TaVSe3 (C2/m) by r2SCAN+rVV10 => shear modulus 29.8 GPa, Young's modulus 74.2 GPa, Poisson ratio 0.24, density 7.41 g/cm³, hydrostatic bulk modulus 35.2 GPa, universal anisotropy index 9.7
La2CuGa3 (Pmm2) by r2SCAN meta-GGA => elastic constant (C11) 76.6 GPa, elastic constant (C12) 56.9 GPa, elastic constant (C13) 52.9 GPa, elastic constant (C22) 124 GPa, elastic constant (C23) 49.6 GPa, elastic constant (C33) 124 GPa
C7H12ClCuN5O6 (#2) by r2SCAN+rVV10 => nearest neighbours (O–H) 0.97 Å, nearest neighbours (N–H) 1.01 Å, nearest neighbours (C–H) 1.08 Å, nearest neighbours (C–O) 1.23 Å, nearest neighbours (O–N) 1.24 Å, nearest neighbours (C–N) 1.32 Å
Ag2 Ba1 Se2 Si1 Te2 (#5) by HSE06 hybrid DFT => computed band gap 0.8 eV